| Crystal | System | Method | Remark | Result |
|---|---|---|---|---|
| bare, unpassivated (110) GaAs | N atom (bonded to 2 C and Si, and to Ga of the surface) of intact adsorbed SiH(NMe2)3, coverage 0.74 per nm² | r2SCAN+rVV10 | - | shortest N–C bond 1.48 Å; longest N-C bond distance 1.49 Å; bond length d(N-Si) 1.85 Å; distance from adsorbate N to the bonded surface Ga atom 2.14 Å; vertical distance above the highest heavy atom of the adsorbate-free surface 1.7 Å |
| amorphous SiO₂ surface with OH at an areal density of 4.1 nm⁻² | N atom (in C6H16N2Zr; bonded to 2 C and Zr; one of 2 alike) of the adsorbed product of the step O-H* + O-Zr(NEtMe)3* → (O)2Zr(NEtMe)2* + HNEtMe (earlier: Zr(NEtMe)4 binds at O-H and loses NEtMe as HNEtMe), coverage 0.69 per nm² | r2SCAN+rVV10 | one small patch, and a learned potential made the glass; the surface is metastable, as it has a lower form; the product may have lower forms | shortest N–C bond 1.44 Å; longest N-C bond distance 1.46 Å; bond length d(N-Zr) 2.00 Å; vertical distance above the highest heavy atom of the adsorbate-free surface 2.0 Å |
| hydroxyl-covered monoclinic ZrO₂(1̄11) with a bridging OH density of 4.5 × 10¹⁴ cm⁻² | N atom (bonded to 2 C and Zr, and to Zr of the surface; one of 2 alike) of intact adsorbed Zr(NMe2)4, coverage 0.75 per nm² | r2SCAN+rVV10 | a bond of the surface opens | shortest N–C bond 1.46 Å; longest N-C bond distance 1.47 Å; bond length d(N-Zr) 2.27 Å; distance from adsorbate N to the bonded surface Zr atom 2.41 Å; vertical distance above the highest heavy atom of the adsorbate-free surface 1.0 Å |
| pristine β-Si₃N₄(0001) | N atom (in C8H21N2Si; bonded to 2 C and Si, and to Si of the surface) of reacted SiH2(NEt2)2 (split into C8H21N2Si (on N and Si) and H (on Si)), coverage 0.67 per nm² | r2SCAN+rVV10 | the surface is metastable, as it has a lower form; other products may be lower | shortest N–C bond 1.52 Å; longest N-C bond distance 1.54 Å; bond length d(N-Si) 1.86 Å; distance from adsorbate N to the bonded surface Si atom 1.95 Å; vertical distance above the highest heavy atom of the adsorbate-free surface 1.5 Å |